{"compound": "Y2Bi4O9", "space_group": "C222", "method": "a calculation of effective masses (r2SCAN on HSE06's structure, without spin-orbit coupling)", "hole effective mass in the lightest direction [m0]": 1.72, "largest principal effective mass of holes [m0]": 5.51, "splitting between the top two valence bands at the VBM [eV]": 0.28, "minimum energy separation to the next conduction band for states near the CBM [eV]": 1.65, "closest approach in energy of the top valence band to the next lower band around the VBM [eV]": 0.00, "energy of the lowest opposite-spin conduction state above the conduction band minimum [eV]": 0.00}
{"compound": "chalcopyrite CuGaSe2", "method": "a calculation of effective masses (r2SCAN on HSE06's structure, without spin-orbit coupling)", "hole effective mass in the lightest direction [m0]": 0.48, "largest principal effective mass of holes [m0]": 0.80, "splitting between the top two valence bands at the VBM [eV]": 0.12, "minimum energy separation to the next conduction band for states near the CBM [eV]": 1.55, "closest approach in energy of the top valence band to the next lower band around the VBM [eV]": 0.04, "average effective mass of the heavier carrier (r2SCAN) [m0]": 0.66, "experiment": "hole mass = 1.2 m_e"}
{"compound": "IrPS", "space_group": "P2_13", "method": "a calculation of effective masses (r2SCAN on HSE06's structure, without spin-orbit coupling)", "hole effective mass in the lightest direction [m0]": 0.62, "largest principal effective mass of holes [m0]": 0.62, "splitting between the top two valence bands at the VBM [eV]": 0.13, "minimum energy separation to the next conduction band for states near the CBM [eV]": 0.80, "closest approach in energy of the top valence band to the next lower band around the VBM [eV]": 0.00, "energy of the lowest opposite-spin conduction state above the conduction band minimum [eV]": 0.00}
{"compound": "Rb2Sn2O3", "space_group": "R-3m", "method": "a calculation of effective masses (r2SCAN on HSE06's structure, without spin-orbit coupling)", "hole effective mass in the lightest direction [m0]": 0.25, "largest principal effective mass of holes [m0]": 0.37, "splitting between the top two valence bands at the VBM [eV]": 2.34, "minimum energy separation to the next conduction band for states near the CBM [eV]": 0.00, "closest approach in energy of the top valence band to the next lower band around the VBM [eV]": 2.24}
{"compound": "WMo3Se2S6", "space_group": "P-6m2", "method": "r2SCAN+D4", "hole effective mass in the lightest direction [m0]": 0.54, "largest principal effective mass of holes [m0]": 34.65, "splitting between the top two valence bands at the VBM [eV]": 0.88, "mean valence-band hole mass parallel to the layers [m0]": 0.54}
{"compound": "ScSbO4", "space_group": "I4_1md", "method": "a calculation of effective masses (r2SCAN on HSE06's structure, without spin-orbit coupling)", "hole effective mass in the lightest direction [m0]": 1.88, "largest principal effective mass of holes [m0]": 1.91, "splitting between the top two valence bands at the VBM [eV]": 0.38, "minimum energy separation to the next conduction band for states near the CBM [eV]": 1.70, "closest approach in energy of the top valence band to the next lower band around the VBM [eV]": 0.35}
{"compound": "SrSb2O6", "space_group": "R32", "method": "a calculation of effective masses (r2SCAN on HSE06's structure, without spin-orbit coupling)", "hole effective mass in the lightest direction [m0]": 1.94, "largest principal effective mass of holes [m0]": 2.14, "splitting between the top two valence bands at the VBM [eV]": 0.93, "minimum energy separation to the next conduction band for states near the CBM [eV]": 5.00, "closest approach in energy of the top valence band to the next lower band around the VBM [eV]": 0.00}
{"compound": "ilmenite-type CaSnO3", "method": "a calculation of effective masses (r2SCAN on HSE06's structure, without spin-orbit coupling)", "hole effective mass in the lightest direction [m0]": 3.40, "largest principal effective mass of holes [m0]": 4.20, "splitting between the top two valence bands at the VBM [eV]": 0.22, "minimum energy separation to the next conduction band for states near the CBM [eV]": 3.27, "closest approach in energy of the top valence band to the next lower band around the VBM [eV]": 0.00}
{"compound": "Y2WO6", "space_group": "P2/c", "method": "a calculation of effective masses (r2SCAN on HSE06's structure, without spin-orbit coupling)", "hole effective mass in the lightest direction [m0]": 4.51, "largest principal effective mass of holes [m0]": 7.26, "splitting between the top two valence bands at the VBM [eV]": 0.12, "minimum energy separation to the next conduction band for states near the CBM [eV]": 0.00, "closest approach in energy of the top valence band to the next lower band around the VBM [eV]": 0.00, "energy of the lowest opposite-spin conduction state above the conduction band minimum [eV]": 0.00}
{"compound": "SiAsH", "space_group": "P3m1", "method": "a calculation of effective masses (r2SCAN on HSE06+D3's structure, without spin-orbit coupling)", "hole effective mass in the lightest direction [m0]": 0.30, "largest principal effective mass of holes [m0]": 1.56, "splitting between the top two valence bands at the VBM [eV]": 0.24, "minimum energy separation to the next conduction band for states near the CBM [eV]": 1.24, "closest approach in energy of the top valence band to the next lower band around the VBM [eV]": 0.15}
{"compound": "InTe", "space_group": "P6_3/mmc", "method": "a calculation of effective masses (r2SCAN on HSE06's structure, without spin-orbit coupling)", "hole effective mass in the lightest direction [m0]": 0.158, "largest principal effective mass of holes [m0]": 1.519, "splitting between the top two valence bands at the VBM [eV]": 0.89, "averaged effective mass of the heavier carrier type (electron or hole) [m0]": 0.39, "experiment": "InTe (tetragonal, I4/mcm): hole mass = 0.26 m_e"}
{"compound": "Rb2NaInO3", "space_group": "Cmme", "method": "a calculation of effective masses (r2SCAN on HSE06's structure, without spin-orbit coupling)", "hole effective mass in the lightest direction [m0]": 3.38, "largest principal effective mass of holes [m0]": 6.17, "splitting between the top two valence bands at the VBM [eV]": 0.12, "minimum energy separation to the next conduction band for states near the CBM [eV]": 2.62, "closest approach in energy of the top valence band to the next lower band around the VBM [eV]": 0.00}
{"compound": "Ge2SeS", "space_group": "Pmc2_1", "method": "a calculation of effective masses (r2SCAN on HSE06's structure, without spin-orbit coupling)", "hole effective mass in the lightest direction [m0]": 0.84, "largest principal effective mass of holes [m0]": 1.25, "splitting between the top two valence bands at the VBM [eV]": 0.66, "minimum energy separation to the next conduction band for states near the CBM [eV]": 0.10, "closest approach in energy of the top valence band to the next lower band around the VBM [eV]": 0.24, "energy of the lowest opposite-spin conduction state above the conduction band minimum [eV]": 0.00}
{"compound": "LiGaO2", "space_group": "Pna2_1", "method": "a calculation of effective masses (r2SCAN on HSE06's structure, without spin-orbit coupling)", "hole effective mass in the lightest direction [m0]": 0.95, "largest principal effective mass of holes [m0]": 4.30, "splitting between the top two valence bands at the VBM [eV]": 0.09, "minimum energy separation to the next conduction band for states near the CBM [eV]": 3.14, "closest approach in energy of the top valence band to the next lower band around the VBM [eV]": 0.01, "energy of the lowest opposite-spin conduction state above the conduction band minimum [eV]": 0.00}
{"compound": "PtSnS", "space_group": "Pca2_1", "method": "a calculation of effective masses (r2SCAN on HSE06's structure, without spin-orbit coupling)", "hole effective mass in the lightest direction [m0]": 0.31, "largest principal effective mass of holes [m0]": 0.75, "splitting between the top two valence bands at the VBM [eV]": 0.73, "minimum energy separation to the next conduction band for states near the CBM [eV]": 0.26, "closest approach in energy of the top valence band to the next lower band around the VBM [eV]": 0.16}
{"compound": "Mg3TeO6", "space_group": "R3", "method": "a calculation of effective masses (r2SCAN on HSE06's structure, without spin-orbit coupling)", "hole effective mass in the lightest direction [m0]": 6.88, "largest principal effective mass of holes [m0]": 7.62, "splitting between the top two valence bands at the VBM [eV]": 0.15, "minimum energy separation to the next conduction band for states near the CBM [eV]": 4.40, "closest approach in energy of the top valence band to the next lower band around the VBM [eV]": 0.00}
{"compound": "cubic double perovskite Pb2MgWO6", "method": "a calculation of effective masses (r2SCAN on HSE06's structure, without spin-orbit coupling)", "hole effective mass in the lightest direction [m0]": 0.53, "largest principal effective mass of holes [m0]": 0.53, "splitting between the top two valence bands at the VBM [eV]": 0.21, "minimum energy separation to the next conduction band for states near the CBM [eV]": 0.00, "closest approach in energy of the top valence band to the next lower band around the VBM [eV]": 0.12, "average effective mass of the heavier carrier (r2SCAN) [m0]": 1.23}
{"compound": "YCuTe2", "space_group": "P3m1", "method": "a calculation of effective masses (r2SCAN on HSE06's structure, without spin-orbit coupling)", "hole effective mass in the lightest direction [m0]": 0.304, "largest principal effective mass of holes [m0]": 0.706, "splitting between the top two valence bands at the VBM [eV]": 0.01}
{"compound": "LuMg2SbO6", "space_group": "R3", "method": "a calculation of effective masses (r2SCAN on HSE06's structure, without spin-orbit coupling)", "hole effective mass in the lightest direction [m0]": 7.15, "largest principal effective mass of holes [m0]": 9.17, "splitting between the top two valence bands at the VBM [eV]": 0.18, "minimum energy separation to the next conduction band for states near the CBM [eV]": 3.51, "closest approach in energy of the top valence band to the next lower band around the VBM [eV]": 0.02, "energy of the lowest opposite-spin conduction state above the conduction band minimum [eV]": 0.00}
{"compound": "MgMnBr4", "space_group": "R-3m", "method": "r2SCAN+U+rVV10", "hole effective mass in the lightest direction [m0]": 1.56, "splitting between the top two valence bands at the VBM [eV]": 0.00}
{"compound": "Li2GeTeO6", "space_group": "R3", "method": "a calculation of effective masses (r2SCAN on HSE06's structure, without spin-orbit coupling)", "hole effective mass in the lightest direction [m0]": 4.39, "largest principal effective mass of holes [m0]": 8.08, "splitting between the top two valence bands at the VBM [eV]": 0.16, "minimum energy separation to the next conduction band for states near the CBM [eV]": 3.09, "closest approach in energy of the top valence band to the next lower band around the VBM [eV]": 0.02}
{"compound": "SrSnGeO5", "space_group": "C2/c", "method": "a calculation of effective masses (r2SCAN on HSE06's structure, without spin-orbit coupling)", "hole effective mass in the lightest direction [m0]": 1.51, "largest principal effective mass of holes [m0]": 25.33, "splitting between the top two valence bands at the VBM [eV]": 0.52, "minimum energy separation to the next conduction band for states near the CBM [eV]": 2.65, "closest approach in energy of the top valence band to the next lower band around the VBM [eV]": 0.20}
{"compound": "KGe2N3", "space_group": "Cmc2_1", "method": "a calculation of effective masses (r2SCAN on HSE06's structure, without spin-orbit coupling)", "hole effective mass in the lightest direction [m0]": 0.71, "largest principal effective mass of holes [m0]": 5.03, "splitting between the top two valence bands at the VBM [eV]": 0.51, "minimum energy separation to the next conduction band for states near the CBM [eV]": 1.71, "closest approach in energy of the top valence band to the next lower band around the VBM [eV]": 0.34}
{"compound": "TlAlO2", "space_group": "I-42d", "method": "a calculation of effective masses (r2SCAN on HSE06's structure, without spin-orbit coupling)", "hole effective mass in the lightest direction [m0]": 1.30, "largest principal effective mass of holes [m0]": 8.15, "splitting between the top two valence bands at the VBM [eV]": 0.50, "minimum energy separation to the next conduction band for states near the CBM [eV]": 1.09, "closest approach in energy of the top valence band to the next lower band around the VBM [eV]": 0.33}